Calculated properties

Calculations on beta-tin [I4$_{1}$/amd] (+3% biaxial strain in (001), no Poisson relaxation) with GGA-PBE yield a mean nearest-neighbor separation of 3.160 Å, a shortest Sn nearest-neighbour distance of 3.160 Å and a distance from tin to the furthest atom in its first coordination sphere of 3.227 Å. Calculations on orthorhombic Sr$_{3}$TiRu$_{2}$O$_{9}$ [Cmmm] (uniaxial ε_[100] = +2.25%, ε$_{⊥}$ = 0) with GGA-PBE yield a mean nearest-neighbor separation of 2.142 Å, a shortest Ru nearest-neighbour distance of 1.982 Å and a distance from ruthenium to the furthest atom in its first coordination sphere of 2.011 Å. Calculations on GeSiC2 [P3m1] (on the lattice of SnSiC2) with GGA-PBEsol yield a mean nearest-neighbor separation of 2.012 Å and a mean bond length between the Ge site and its 4 nearest neighbours of 2.067 Å. Calculations on CrTiHfN3 [I4mm] (+4.5% shear strain between [110] and [001]) with GGA-PBEsol yield a mean nearest-neighbor separation of 2.038 Å, a shortest N nearest-neighbour distance of 1.958 Å and a distance from nitrogen to the furthest atom in its first coordination sphere of 2.294 Å. With GGA-PBE, we obtain for tetragonal Ag$_{9}$InSnSb [P4mm] (uniaxial ε_[110] = +2.4%, ε$_{⊥}$ = 0) a mean nearest-neighbor separation of 2.996 Å, a shortest Ag nearest-neighbour distance of 2.996 Å and a distance from silver to the furthest atom in its first coordination sphere of 3.091 Å. With GGA-PBEsol, we obtain for B2 ScAl [Pm-3m] (+2.4% biaxial strain in the (001) plane, other dimensions held) a mean nearest-neighbor separation of 2.941 Å, a shortest Al nearest-neighbour distance of 2.941 Å and a distance from aluminum to the furthest atom in its first coordination sphere of 2.941 Å. Calculations on tetragonal Sc$_{5}$In$_{2}$N$_{7}$ [I4/mmm] (+2% biaxial strain in (110), no Poisson relaxation) with GGA-PBE yield a mean nearest-neighbor separation of 2.271 Å, a shortest In nearest-neighbour distance of 2.283 Å and a distance from indium to the furthest atom in its first coordination sphere of 2.432 Å. With GGA-PBEsol, we obtain for tetragonal Fe$_{5}$Co$_{3}$Pt$_{2}$ [P4/mmm] (-3% biaxial strain in (001), no Poisson relaxation) a mean nearest-neighbor separation of 2.439 Å, a shortest Fe nearest-neighbour distance of 2.342 Å and a distance from iron to the furthest atom in its first coordination sphere of 2.930 Å. With LDA, we obtain for trigonal CaZrO$_{3}$ (calcium zirconate) [P3m1] (+2% biaxial strain in (0001), no Poisson relaxation) a mean nearest-neighbor separation of 2.142 Å, a shortest O nearest-neighbour distance of 1.976 Å and a distance from oxygen to the furthest atom in its first coordination sphere of 2.598 Å. With GGA-PBE, we obtain for HfSn3O8 [Pmmm] (+1.5% shear strain between [100] and [001]) a mean nearest-neighbor separation of 2.087 Å, a shortest Hf nearest-neighbour distance of 2.087 Å and a distance from hafnium to the furthest atom in its first coordination sphere of 2.098 Å. With GGA-PBEsol, we obtain for trigonal CuGaS$_{2}$ (copper gallium sulfide) [P3m1] (biaxially strained by -3% in the (0001) plane) (remark: doubtful) a mean nearest-neighbor separation of 2.206 Å, a shortest S nearest-neighbour distance of 2.189 Å, a distance from sulfur to the furthest atom in its first coordination sphere of 2.350 Å and a perpendicular strain ε$_{⊥}$ along the (0001) normal of 1.904 %. With GGA-PBE, we obtain for orthorhombic Ta$_{3}$NbWMo$_{3}$ [Cmm2] (+1% biaxial strain in (001), no Poisson relaxation) a mean nearest-neighbor separation of 2.778 Å, a shortest Nb nearest-neighbour distance of 2.782 Å and a distance from niobium to the furthest atom in its first coordination sphere of 2.853 Å.